PET-OMAD-S (machine-learned potential) gives MoLuO4Br (P-1, no. 2) a V/N of 17.5 A^3/atom.
TM gives Bi2O2Te (I4/mmm) a V/N of 20.0 A^3/atom.
PET-OMat-S (machine-learned potential) gives AlB2N3 (I-4m2) (-0.5% biaxial strain in the (001) plane) a V/N of 7.3 A^3/atom.
DFT-HSE06 gives GaInPAs (P3m1, no. 156) (-0.8% (10-10) biaxial strain) a V/N of 24.1 A^3/atom.
MS-B86bl predicts that AlGa2InSb4 (Amm2, no. 38) (-2% (100) biaxial strain) has a V/N of 30.2 A^3/atom.
DFT-PBEsol predicts that Mn4Pd4Ge (I4/mmm) (remark: not the ground state) has a V/N of 14.1 A^3/atom.
PET-OMAD-S (machine-learned potential) gives Al5AgTi (P4/mmm, no. 123) (remark: doubtful: it relaxed to a cell whose proportions differ from the given one's by over 8%) a V/N of 16.8 A^3/atom.
DFT (LDA) gives Pb2GeSn (Pmm2, no. 25) (P = 4.5 GPa) a V/N of 29.5 A^3/atom.
DFT-HSE06 predicts that TiVAs (P4/nmm) has a V/N of 15.6 A^3/atom.
DFT-HSE06 gives CuScSe2 (R-3m, no. 166) a V/N of 25.3 A^3/atom.
rSCAN predicts that BaNbNO2 (P4mm) has a V/N of 14.7 A^3/atom.
DFT-r2SCAN predicts that VReSb4 (Cm) has a V/N of 20.9 A^3/atom.